Simulation summary

[revPBE] orthorhombic AlCoNiTi (space group Pmmm): formation energy per atom = -0.49 eV per atom
[MACE-MPA-0 (machine-learned potential)] NbSSe, 2D slab: formation energy per atom = -0.96 eV per atom
[LDA] trigonal PtSSe (space group P3m1): formation energy per atom = -0.46 eV per atom
[PBE+D3(BJ)] tetragonal AlCuO2 (space group P4/mmm): formation energy per atom = -1.33 eV per atom
[rSCAN] tetragonal Ba2InO6V (space group P4/mmm) (remark: doubtful: it includes the strain energy of another functional's geometry): formation energy per atom = -2.64 eV per atom
[r2SCAN] B-Ta2O5 (space group C2/c): formation energy per atom = -3.11 eV per atom [expt.: Ta2O5 (phase not stated): formation enthalpy = -2090 kJ/mol (298 K)]
[PBE] tetragonal GeSn (space group I-4m2) (remark: doubtful: it includes the strain energy of another functional's geometry): formation energy per atom = 0.18 eV per atom
[PBE] orthorhombic Hf2MoSi4Ti (space group Pmm2): formation energy per atom = -0.37 eV per atom